r²SCAN gives Y2PtAg (Fm-3m) a unit-cell parameter a of 7.083 Å, a mass per unit volume of 8.985 g/cc and a mean nearest-neighbor separation of 3.067 Å.
r²SCAN gives YAlO3 (P3m1) (-3% biaxial strain in the (0001) plane) a unit-cell parameter a of 3.207 Å, a cell length c of 6.705 Å, a mass per unit volume of 4.557 g/cc, a mean nearest-neighbor separation of 1.930 Å, a shortest bond length from Al to its first coordination sphere of 1.755 Å and a maximum first-shell Al–neighbour separation r_max of 1.876 Å. As measured, YAlO3 (orthorhombic, Pnma) has a density of 5.35 g/cm³ (single crystal, undoped).
r²SCAN gives Ga3P2As (P3m1) (+1.5% biaxial strain in the (0001) plane) a unit-cell parameter a of 3.963 Å, a cell length c of 9.502 Å, a mass per unit volume of 4.447 g/cc, a mean nearest-neighbor separation of 2.382 Å, a shortest bond length from As to its first coordination sphere of 2.436 Å and a maximum first-shell As–neighbour separation r_max of 2.451 Å.
r²SCAN predicts that Cd5S2Se3 (R3m) has a unit-cell parameter a of 4.263 Å, a cell length c of 52.27 Å, a mass per unit volume of 5.227 g/cc and a mean nearest-neighbor separation of 2.595 Å.